Compound	Symmetry	Case	Method	Remark	Result
luzonite-type Ga₀.₇₅Al₀.₂₅As	-	Mo_Ga defect, atomically ordered alloy, each species in equilibrium with its pure elemental phase	HSE06	a hybrid suits this metal reservoir poorly; not checked against measurements	defect formation energy E^f for a mid-gap Fermi level 2.79 eV; stable charge state q at midgap E_F 1 e; formation energy (charge +1, Fermi level at VBM) 1.95 eV; formation energy (charge 0, Fermi level at VBM) 2.80 eV; formation energy (charge -1, Fermi level at VBM) 4.17 eV
cubic SrTiO3	Pm-3m	Ir on Sr's site, with the pure elements as reservoirs	r2SCAN with HSE06 band edges	not checked against measurements	defect formation energy E^f for a mid-gap Fermi level 8.04 eV; stable charge state q at midgap E_F 1 e
ordered Mg₀.₅Zn₀.₅O	Pmc2₁	Cu_Mg defect, atomically ordered alloy, each species in equilibrium with its pure elemental phase	HSE06	not checked against measurements	defect formation energy E^f for a mid-gap Fermi level 4.62 eV; stable charge state q at midgap E_F 0.00 e; formation energy (charge +1, Fermi level at VBM) 3.94 eV; formation energy (charge 0, Fermi level at VBM) 4.62 eV; formation energy (charge -1, Fermi level at VBM) 8.07 eV
rhombohedral BaTiO₃	-	vanadium at the Ti position, chemical potentials referenced to the elemental phases	HSE06	a hybrid suits this metal reservoir poorly; not checked against measurements	defect formation energy E^f for a mid-gap Fermi level 1.83 eV; stable charge state q at midgap E_F 1 e; formation energy (charge +1, Fermi level at VBM) -0.25 eV; formation energy (charge 0, Fermi level at VBM) 2.02 eV; formation energy (charge -1, Fermi level at VBM) 4.70 eV; formation energy (charge -2, Fermi level at VBM) 8.00 eV
GaSb	-	Bi_Ga defect, chemical potentials referenced to the elemental phases	rev-vdW-DF2 with HSE06 band edges	an unsure finite-size correction; not checked against measurements	defect formation energy E^f for a mid-gap Fermi level 1.73 eV; stable charge state q at midgap E_F 0.00 e
zircon-type HfSiO₄	-	Nb_Si defect, chemical potentials referenced to the elemental phases	rev-vdW-DF2 with HSE06 band edges	not converged with the cell's size; not checked against measurements	defect formation energy E^f for a mid-gap Fermi level 2.65 eV; stable charge state q at midgap E_F 1 e
Ga3AlP4	P-43m	Mo on Ga's site, an ordered alloy, with the pure elements as reservoirs	r2SCAN with HSE06 band edges	not checked against measurements	defect formation energy E^f for a mid-gap Fermi level 2.50 eV; stable charge state q at midgap E_F 0.00 e
Al₇BN₈	Cm	Tiᵢ defect, atomically ordered alloy, each species in equilibrium with its pure elemental phase	r2SCAN with HSE06 band edges	a lower state may be missing; the guest may have taken a host atom's site; not checked against measurements	defect formation energy E^f for a mid-gap Fermi level 1.24 eV; stable charge state q at midgap E_F 2 e